Within HSE06 on r2SCAN geometries, an O atom (bonded to 1 In, 2 Ga and 1 Zn; 3.33 Å from the defect) at interstitial H (charge -1; as H on metal; nearest metals In at 1.8 Å, Ga at 3.0 Å, Ga at 3.0 Å, In at 3.0 Å and Zn at 3.1 Å) in reduced-density amorphous InGaZnO4 (ρ = 4.75 g cm⁻³) (remark: such values missed their lab check; a learned potential made the glass; usually not the lowest form at this charge) is found to have a ¹⁷O quadrupole coupling C_Q (eQV_zz/h) of -3.47 MHz. Within r²SCAN, interstitial hydrogen in amorphous indium gallium zinc oxide (In:Ga:Zn = 3:1:1) (charge -1, with H bonded to Zn at 1.63 Å, In at 2.26 Å, and 2.58 Å from the nearest O) (remark: a learned potential made the glass; this method's wavenumbers just missed their lab check) is found to have an ω_max of H (harmonic) of 1505 1/cm and a QTAIM charge of H of -0.47 e.